First-principles data

compound	case	functional	remark	surface energy per unit area (mean of both faces) [J m-2]	total energy relative to the bulk m-phase (P21/c) [meV per cation]	absolute vacuum-level difference between the two surfaces [eV]
unsupported 8-cation-layer HfO2 (011) slab cleaved from the monoclinic P21/c phase	no adsorbates	PBEsol on r²SCAN+rVV10 geometries	not checked against measurements	1.6	475.2	0.00